DFT results

r2SCAN gives InSi24As8 (space group No. 164) a surface area fraction of the dominant form on the equilibrium crystal shape of 85 %, a degree of flatness of the equilibrium particle shape of 10.94 and a crystal elongation from the Wulff construction of 1. r2SCAN gives Na2CaNi (space group No. 63) a bulk modulus of 13 GPa. r2SCANh predicts that Bi2MgTe4 (space group No. 12) has a calculated electronic band gap of 1.66 eV. RPBE predicts that ZrMoSe (001) (space group No. 129) (slab: large) has a RPBE-calculated hydrogen adsorption energy ΔE_H* of 0.88 eV, a RPBE-calculated sulfur adsorption energy ΔE_S* of 1.75 eV and a difference in energy of adsorption (H minus S) at the GGA-RPBE level of -0.87 eV. r2SCAN+rVV10 predicts that Ni6P2S (space group No. 189) has a crystal density of 7.52 g/cm3, an energy above the convex hull of competing phases of 149 meV atom⁻¹, an E_coh of 4.75 eV atom⁻¹ and a DOS at the Fermi level of 0.66 per eV per atom. r2SCAN gives TiMnIrAl (space group I-4m2) a modulus of rigidity (G) of 69 GPa and a Young's modulus (Y) of 181 GPa. r2SCAN predicts that Mg5Pt11Ge2 (001) (space group No. 123) has a specific surface energy of 1.32 J m-2. r2SCAN gives interstitial He in Pd7Al13 (space group Pm) (remark: in a cell of 40 atoms) a He–host binding energy for a single guest atom of -1.12 eV and a volume occupied by a single inserted He atom of 3.9 Å3.